## hydroxylated α-cristobalite SiO2(101) (single silanols, 4.9 OH/nm²), band of the antisymmetric Hf-O stretch of O bonded to C and Hf (one mode per cell) at the reacting site after the step O-H* + Hf(OEt)4 → O-Hf(OEt)3* + EtOH, 1.6 nm² cell
DFT-PBEsol results
remark: not checked against measurements; the product may have lower forms
IR intensity per cell with the field normal to the surface: 0.4 km/mol